First-principles data

## La3NTeSe [P21/m], (010) surface, 8.4 Å film
optB88-vdW results
workfunction: 3.05 eV

## As2MnSc6 [#189], (10-10) face, 18.7 Å thick film
PBEsol results
workfunction: 3.07 eV

## InSrZn2 [#160], (11-20) face, 6.6 Å thick film
rev-vdW-DF2 results
workfunction: 3.56 eV

## Ti2VSn, (110) film, about 12 Å thick (on the ordered crystal's own axes), with Si for the outermost Sn
PBEsol results
workfunction: 4.25 eV

## Cu2SiTe3 [#9], (010) face, 12.5 Å thick film
PBEsol results
remark: doubtful
workfunction: 4.88 eV

## UBiTe [P4/nmm], (101) surface, 7.8 Å film
r²SCAN results
workfunction: 4.37 eV

## YCu2As2 [P-3m1], (11-20) surface, 8.1 Å film
N12 results
workfunction: 4.04 eV

## CaGa2PtRh [#129], (100) face, 6.4 Å thick film
HSE06 results
workfunction: 4.05 eV

## Co2Fe7 [#164], (10-10) face, 10.3 Å thick film
PBEsol results
workfunction: 4.36 eV

## B19 MoRh, (001) face, 19.1 Å thick film
optB88-vdW results
workfunction: 5.20 eV

## ordered HfVS2Te0.5Se1.5, freestanding sheet
rVV10 results
remark: doubtful
workfunction: 5.47 eV

## Al3Hf3Pd2Rh [#189], (10-10) face, 6.2 Å thick film
HSE06 results
workfunction: 3.70 eV

## C3Mo4 [#160], (11-20) face, 4.5 Å thick film
LDA results
workfunction: 4.66 eV

## VMo [Fd-3m], (110) surface, 10.8 Å film
r²SCAN results
workfunction: 4.66 eV

## FePd2Zn, (110) film, about 8 Å thick
TM results
workfunction: 4.68 eV

## TiRhCoZn [F-43m], (110) surface, 10.4 Å film
PBEsol results
workfunction: 4.63 eV

## HfNbSnTi [#99], (110) face, 9.9 Å thick film
HSE06 results
workfunction: 4.44 eV

## AgAuNi2Sn4 [#12], (010) face, 4.1 Å thick film
PBEsol results
workfunction: 4.43 eV

## Ga2InSn [#129], (101) face, 4.1 Å thick film
r²SCAN results
workfunction: 4.37 eV

## HfVAu4 [P4/mmm], (101) surface, 9.6 Å film
r²SCAN results
workfunction: 4.81 eV

## Se3Sn2 [#164], freestanding sheet, 1L
MS0 results
workfunction: 4.99 eV

## AlHf4N2Zn [#187], (11-20) face, 6.4 Å thick film
HSE06 results
workfunction: 3.19 eV

## CrGe2 [Pnma], (001) surface, 16.3 Å film
PBEsol results
workfunction: 3.95 eV

## TiPd, (100) film, about 11 Å thick
MS-B86bl results
workfunction: 4.02 eV

## GaO2Pd [#166], (11-20) face, 7.3 Å thick film
r²SCAN results
workfunction: 4.42 eV

## Fe3GaTa2 [#194], (10-10) face, 12.5 Å thick film
HSEsol results
workfunction: 4.39 eV

## Au2GaZr, (110) thin film, thickness ≈ 9 Å, Ag substituted for the outermost Au
HSE06 results
remark: doubtful: this k-mesh is coarse for a metal
workfunction: 4.41 eV

## CoPd [#166], (0001) face, 8.4 Å thick film
HSE12s results
remark: doubtful: the run may have ended in a false, metastable or unconverged electronic or spin state
workfunction: 4.58 eV

## Cu3Si [#221], (111) face, 8.3 Å thick film
PBEsol results
workfunction: 4.98 eV

## Sc6BiSe3 [P21/m], (100) surface, 10.0 Å film
HSE06 results
workfunction: 3.01 eV

## AuPt2Y3Zn3 [#189], (10-10) face, 18.9 Å thick film
r2SCAN+SOC results
workfunction: 3.27 eV

## NbNi [#123], (110) face, 3.8 Å thick film
HSE06 results
workfunction: 3.85 eV